Computed values

amorphous SiO₂ with 4.1×10¹⁴ OH/cm², MoO2Cl2 adsorbed on a full inhibitor layer of CF3COOH (bound by CF3COOH + OH* → C2O2F3* + H2O; 3.4 per nm²), cell footprint 1.45 nm², gas pressure set to 10 Pa | transition-state theory on optB88-vdW//r2SCAN+rVV10 (remark: not checked against measurements; one patch of a glass that a learned potential made; the slab has a lower form; with estimated vibrations) | log10 of the equilibrium fractional coverage by the intact molecule, ignoring reactions (400 °C): -9.4
SiH₃OCH(CH₂N(CH₃)₂)(CH₃)(ads) on Ni₂Si(100) with Ni surface termination (δ phase, axis convention b < a < c) | optB88-vdW//rev-vdW-DF2 (remark: the same calculation in rev-vdW-DF2 missed its lab check on binding energies; some starts fell apart, so it may be short-lived) | harmonic free energy of adsorption at 10 Pa (200 °C): -1.52 eV | harmonic free energy of adsorption at 10 Pa (300 °C): -1.21 eV | harmonic free energy of adsorption at 10 Pa (400 °C): -0.90 eV
polar Pca2₁ phase of HfO₂ with 3.12 cat.% Sr and compensating vacancies on 1.56% of O sites, epitaxially strained to the (001) plane of the polar phase at -3% biaxial strain, in its own lowest-energy orientation, single Hf₃₁SrO₆₃ SQS | r2SCAN+rVV10 (remark: not checked against measurements) | energy relative to the polar Pca21 film: -63.5 meV per formula unit
CH₂(ads) on clean Co(0001), not dissociated, surface concentration 1.19E14 cm-2 | r2SCAN+rVV10 | deformation energy of the surface: 0.11 eV | deformation energy of the adsorbate: 0.51 eV | interaction energy of the deformed adsorbate and surface: -4.59 eV | nonlocal dispersion term of the adsorption energy: -0.18 eV | zero-point energy change on adsorption: 0.13 eV | highest harmonic wavenumber of the adsorbate: 3064 cm-1
bare TiN(100) slab, reaction [C4H9O3P]H* + RuO4 → [C4H9O3P]ORuO2(OH)* at a full inhibitor layer of butylphosphonic acid (bound by BuPO3H2 → PC4H10O3* + ½ H2; 5.6 per nm²), cell footprint 1.78 nm² | r2SCAN+rVV10 (remark: an unconfirmed saddle; its electronic state is in doubt) | reacting H-O distance at the transition state: 1.09 Å | reacting C-O distance at the transition state: 2.25 Å | reacting C-H distance at the transition state: 1.49 Å
a-In–Ga–Zn–O with cation ratio In:Ga:Zn = 1:2:1, Ga atom (bonded to 4 O at 1.82 to 1.85 Å), defect-free, melt-quenched sample 2 | r2SCAN with semicore states (remark: such values missed their lab check; a learned potential made the glass) | quadrupole coupling C_Q of ⁷¹Ga: -6.3 MHz
Cl2 adsorbed on hydroxylated wurtzite ZnO(10-10), with 3.0 terminal OH, 3.0 bridging OH and 3.0 H2O per nm², coverage 0.75 per nm², intact | HSE06-D3//r2SCAN+rVV10 (remark: not checked against measurements) | adsorption energy (negative if bound): -0.34 eV
uncovered Rh(111) surface, reaction AlHMe2 → AlMe2* + H* (dissociative adsorption), cell cross-section 0.99 nm² parallel to the surface | rev-vdW-DF2//r2SCAN+rVV10 (remark: r2SCAN+rVV10 missed its lab check on barriers; a higher saddle may lie on the way; its electronic state is in doubt; other bonds change too; r2SCAN+rVV10's magnetism here may be an artefact; the saddle covers only a later part of the step) | reverse barrier: 0.10 eV
a-In–Ga–Zn–O with cation ratio In:Ga:Zn = 2:1:2, O atom (bonded to 2 In and 2 Ga; 3.69 Å from the defect) at an O vacancy (charge 0; the missing O was bonded to 1 In, 1 Ga and 1 Zn; nearest metals Zn at 1.7 Å, In at 1.8 Å, Ga at 2.4 Å, Zn at 2.9 Å and In at 3.2 Å) | HSE06 on r2SCAN geometries (remark: such values missed their lab check; a learned potential made the glass; the sign means little, as η is near 1) | quadrupole coupling C_Q of ¹⁷O: -2.54 MHz
dissociative electron capture by Rh(SiH₃)(CO)₂ in the gas phase giving Rh(CO)₂ + SiH₃⁻ | PBE0-D3(BJ)//ωB97X-D3(BJ) (remark: not checked against measurements) | thermochemical threshold energy at 0 K: 1.47 eV
regular Si-O bond near the interface of SiO2 on Si0.5Ge0.5(001) strained to Si, 0.6 Å into the Si0.5Ge0.5 from interface 1, total charge 0, reaction: Si-O + H2 → Si-H + H-O | r2SCAN+rVV10 + transition-state theory with a kT/h prefactor (remark: one path at one site in one model; not checked against measurements) | log10 of the zero-point-corrected reverse rate per second (at 125 °C): 6.3 | log10 of the zero-point-corrected reverse rate per second (at 400 °C): 9.2
Si(100)-(2×1), with one H on each dimer atom, then modified (added HF: 1.7 per nm²), recoil ejection of SiF2 from the surface, kick along the outward normal to the group SiF2 as a whole, which has 2 Si-Si bonds to the surface and whose Si lies 1.38 Å below the highest atom, 1.18 nm² cell at 0 K | r2SCAN meta-GGA (remark: Bader's method divides the host's own bonds unreliably) | Bader charge of the kicked Si (before the kick): 1.41 e | mean Bader charge of the Si bonded to it (before the kick): 0.02 e
a-In–Ga–Zn–O with cation ratio In:Ga:Zn = 5:1:6, O atom (bonded to 2 In and 2 Zn; 3.93 Å from the defect) at an O vacancy holding one H (charge +1; as H on metal; the missing O was bonded to 1 In and 3 Zn; nearest metals Zn at 1.8 Å, In at 2.1 Å, Zn at 2.4 Å, Zn at 2.4 Å and In at 3.6 Å) | HSE06 on r2SCAN geometries (remark: such values missed their lab check; a learned potential made the glass) | quadrupole coupling C_Q of ¹⁷O: -3.25 MHz
ZnInGaO₄ [R3m, no. 160], substitutional W impurity at the Ga site, ordered host, defect charge +3, carrier scattering of phonons omitted, direction-averaged | r2SCAN + T-matrix and Boltzmann transport (remark: this method missed its lab check on dopants that give free carriers; the defect's scattering is probably a little low; the real, disordered material conducts heat much less well) | lattice thermal conductivity at 300 K (1e17 defects/cm³): 24.8 W/(m K) | lattice thermal conductivity at 300 K (1e18 defects/cm³): 24.6 W/(m K) | lattice thermal conductivity at 300 K (1e19 defects/cm³): 23.5 W/(m K) | lattice thermal conductivity at 300 K (1e20 defects/cm³): 17.7 W/(m K) | lattice thermal conductivity at 300 K (1e21 defects/cm³): 9.00 W/(m K)
Cs₂In₃ [I4/mmm, no. 139], r2SCAN-optimized geometry | r2SCAN with spin–orbit coupling + Boltzmann transport with a constant mean free path (remark: not checked against measurements; its Fermi surface is small, so slight doping could change this greatly; it has a gap, or nearly one, in some functional, so may be no metal) | transverse orbital magnetoresistance Δρ/ρ (averaged over three axes, with field times mean free path at 100 T nm): 8.7 % | transverse orbital magnetoresistance Δρ/ρ (averaged over three axes, with field times mean free path at 1000 T nm): 390 % | longitudinal orbital magnetoresistance Δρ/ρ (averaged over three axes, with field times mean free path at 100 T nm): 1.8 % | longitudinal orbital magnetoresistance Δρ/ρ (averaged over three axes, with field times mean free path at 1000 T nm): 14 %
free pair of neutral tellurium and tungsten atoms, classical trajectories on the repulsive branch of the lowest potential curve found, at the stated c.m. energy | scalar-relativistic ωB97M-V (remark: not checked against measurements) | momentum-transfer cross section (at 100 eV): 5.77 Å² | momentum-transfer cross section (at 300 eV): 3.71 Å² | momentum-transfer cross section (at 1000 eV): 2.11 Å² | momentum-transfer cross section (at 3000 eV): 1.19 Å²